antipolar orthorhombic (Pbca) HfO2 with Ti on 6.25% of the cation sites, clamped to the polar phase's (001) plane at +2% biaxial strain, in its own lowest orientation, one quasi-random Hf30Ti2O64 cell by r2SCAN+rVV10 -> mean atomic charge of Ti from Bader analysis 2.35 e, mean atomic charge of Hf from Bader analysis 2.73 e, mean atomic charge of O from Bader analysis -1.35 e